- clean Al(100) surface, recoil ejection of Al from the surface, kick 25° from the outward normal at a random open azimuth to the Al atom, which has 8 Al-Al bonds to the surface and is outermost, 1.27 nm² cell at 0 K, one trajectory after a recoil of 5.666 eV: r2SCAN molecular dynamics attractive force drawing Al back to the surface after 77.48 fs 1.09 eV/Å, attractive force drawing Al back to the surface after 95.29 fs 0.89 eV/Å, attractive force drawing Al back to the surface after 117.26 fs 0.45 eV/Å, attractive force drawing Al back to the surface after 145.65 fs 0.23 eV/Å